Au3Tl2InO6 in C2/m, No. 12 by GGA-PBEsol -> density of states within about 0.4 eV of the Fermi energy 0.265 states/eV per atom, polycrystalline shear modulus in the Voigt-Reuss-Hill approximation 24.47 GPa, Young's modulus (Voigt–Reuss–Hill average) 68.48 GPa, Voigt-Reuss-Hill Poisson ratio ν_VRH 0.400, polycrystalline longitudinal sound velocity 3.698 km s⁻¹, polycrystalline transverse sound velocity 1.513 km s⁻¹
La3SbBiAs in C2/c, No. 15, at p = 1 GPa by HSE -> density of states within about 0.4 eV of the Fermi energy 0.102 states/eV per atom
Mo6BGe2 in P-31m by HISS -> density of states within about 0.4 eV of the Fermi energy 0.426 states/eV per atom, highest zone-center phonon frequency of the computed cell 661.0 cm^-1
PdZnAs in F-43m, No. 216 by r²SCAN -> density of states within about 0.4 eV of the Fermi energy 0.339 states/eV per atom, highest zone-center phonon frequency of the computed cell 194.1 cm^-1
La4Cu3Ge in Pmm2 by HISS -> density of states within about 0.4 eV of the Fermi energy 0.811 states/eV per atom
NbCo2 in Immm, No. 71 by vdW-DF-C09 -> density of states within about 0.4 eV of the Fermi energy 1.386 states/eV per atom, spin polarization ratio near the Fermi energy -32.63 %, largest on-site spin moment 0.755 μB
TaNbWC2 in P2/m, No. 10 by r²SCAN -> density of states within about 0.4 eV of the Fermi energy 0.443 states/eV per atom, polycrystalline shear modulus in the Voigt-Reuss-Hill approximation 142.4 GPa, Young's modulus (Voigt–Reuss–Hill average) 368.6 GPa, highest zone-center phonon frequency of the computed cell 659.2 cm^-1, mixing enthalpy with respect to R-3m TaNb2C2 and R-3m TaW2C2 -8.209 meV per atom, Voigt-Reuss-Hill Poisson ratio ν_VRH 0.294
MnB2 in P63/mmc, No. 194 by r2SCAN+SOC -> density of states within about 0.4 eV of the Fermi energy 0.393 states/eV per atom, largest on-site spin moment 2.082 μB, largest orbital moment magnitude on any atom 0.010 μB; vs experimental value: MnB2 (P6/mmm): ordered moment 2.6 μB (for Mn, 77 K)
MnFeAuC in P2/m, No. 10 by rev-vdW-DF2 -> density of states within about 0.4 eV of the Fermi energy 0.683 states/eV per atom, spin polarization ratio near the Fermi energy -46.04 %, largest on-site spin moment 2.471 μB
Ga3Al4P6Bi in R3m, No. 160 by BEEF-vdW -> density of states within about 0.4 eV of the Fermi energy 0.102 states/eV per atom
HfMn2Pt9 in P-3m1 by GGA-PBEsol -> density of states within about 0.4 eV of the Fermi energy 0.703 states/eV per atom, spin polarization ratio near the Fermi energy 29.87 %, polycrystalline shear modulus in the Voigt-Reuss-Hill approximation 101.7 GPa, Young's modulus (Voigt–Reuss–Hill average) 268.6 GPa, c11 404.2 GPa, c12 182.0 GPa
Sn13C in I-4m2 by vdW-DF2 -> density of states within about 0.4 eV of the Fermi energy 0.292 states/eV per atom
Hf2Pd3Pt3 in Fmmm, No. 69 by MS-PBEl -> density of states within about 0.4 eV of the Fermi energy 0.187 states/eV per atom, mixing enthalpy with respect to Pm-3m HfPd3 and Pm-3m HfPt3 -24.61 meV per atom
W3Ta4Mo5 in Imm2, No. 44 by GGA-PBEsol -> density of states within about 0.4 eV of the Fermi energy 0.499 states/eV per atom, polycrystalline shear modulus in the Voigt-Reuss-Hill approximation 113.1 GPa, Young's modulus (Voigt–Reuss–Hill average) 297.4 GPa, highest zone-center phonon frequency of the computed cell 237.8 cm^-1, mixing enthalpy with respect to Fm-3m WMo3 and Fm-3m WTa3 -99.01 meV per atom, Voigt-Reuss-Hill Poisson ratio ν_VRH 0.315
TaV3Pd4 in I4mm, No. 107 by DFT-LDA -> density of states within about 0.4 eV of the Fermi energy 0.970 states/eV per atom
Al2Pt in I4/mcm, No. 140, in the Al2Cu lattice by r2SCAN+rVV10 -> density of states within about 0.4 eV of the Fermi energy 0.287 states/eV per atom